Calculated properties

- HfTiSb (I4/mmm), (001) surface: r2SCAN surface energy 1.44 J/m²
- lithium metaantimonate(101) surface (Pnna): r2SCAN surface energy 1.36 J/m²
- Y3In5 (Cmcm), (110) surface: r2SCAN surface energy 0.97 J/m²
- B2 Co3 Y1(10-12) surface (P6/mmm), NSP calculation: RPBE surface energy 2.19 J/m²
- Nd3 Pd5 Sn5(313) surface (C2/m): r2SCAN surface energy 0.96 J/m²
- Al1 Ge3 Ru4(110) surface (P4/mmm): r2SCAN surface energy 1.69 J/m²
- Pd1 Y3(031) surface (Pnma): r2SCAN surface energy 1.07 J/m²
- Cd1 Na2 S4 Sn1(010) surface (Pmn2_1): r2SCAN surface energy 0.23 J/m²
- magnesium silver antimonide(110) surface (I-4c2): r2SCAN (remark: perhaps lowered by a distortion) surface energy 0.52 J/m²
- HfTi2O (Cmmm), (100) surface: r2SCAN surface energy 2.01 J/m²
- Be1 Cd4 Se5(121) surface (I-4): r2SCAN+rVV10 (remark: may be polar) surface energy 0.67 J/m²
- Br7 Ca2 Cs3(101) surface (I4/mmm): r2SCAN surface energy 0.19 J/m²